DFT results

crystal & space group & method & specific surface energy [J m⁻²] \\
\hline
monoclinic Zn$_{16}$Si$_{16}$CSb$_{31}$(110) surface & C2, No. 5 & r2SCAN & 0.66 \\